HfGeO4 [P21/m, No. 11] | r2SCANh | computed band gap: 5.29 eV
Ti3Al [P63/mmc, No. 194], (0001) surface, t_film = 6.9 Å | PBEsol | surface energy: 2.22 J/m²
SnSi2Ge3 [P3m1, No. 156], neutral Ge vacancy defect (VGe) (next to 4 Si), 24 atoms per supercell, pure elements as reference | optB88-vdW (remark: doubtful: it includes the strain energy of another functional's geometry) | defect formation energy: 2.10 eV
PdIr [R-3m, No. 166], (10-11) surface, t_film = 7.1 Å | PBE | work function: 5.12 eV
SnGe5 [P3m1, No. 156], (11-20) surface, hydrogen-terminated film, 4.2 Å thick | PBE | ionization potential: 4.97 eV
Zn2SSe [Cm, No. 8], (010) surface, t_film = 3.9 Å | PBEsol | computed smallest direct gap: 2.634 eV
CdInGaO4 [Imma] | PBE | computed band gap: 1.03 eV
VMo3 [Cmmm, No. 65], (010) surface, t_film = 4.4 Å | PET-OMAD-S (machine-learned potential) | surface energy: 2.85 J/m²
theta-Al2Cu, (101) surface, t_film = 7.6 Å | WC | density of states within about 0.2 eV of the Fermi level: 0.376 states/eV per atom
NbWS3Se [P1, No. 1], neutral S vacancy defect (VS) (site 6 of 6), 24-atom host supercell | rVV10 | density of states within about 0.4 eV of the Fermi level: 0.420 states/eV per atom
Al3InAsSb3 [R3m, No. 160], (11-20) surface, t_film = 13.0 Å | PBEsol+D3(BJ) | ionization potential: 4.74 eV
In5AlP6 [Pm, No. 6], Cd on the In site (CdIn) (site 2 of 5), sublattice concentration 1/10 | r2SCAN (remark: doubtful: it includes the strain energy of another functional's geometry) | substitution energy: 1.20 eV
In2PAs [P-4m2, No. 115], neutral In antisite on the As site (InAs), 32 atoms per supercell, pure elements as reference | RPBE (remark: doubtful: it includes the strain energy of another functional's geometry) | defect formation energy: 2.28 eV
Pt [Fm-3m, No. 225] | LDA (VWN)+SOC | density of states within about 0.2 eV of the Fermi level: 1.529 states/eV per atom | mean Fermi velocity: 4.237 10⁵ m/s
MgTiCu2 [P4/mmm, No. 123], (110) surface, t_film = 4.4 Å | PBE | surface energy: 1.29 J/m²
MgPdO2 [R-3m, No. 166], (10-10) surface, t_film = 3.5 Å | LDA | density of states within about 0.2 eV of the Fermi level: 0.774 states/eV per atom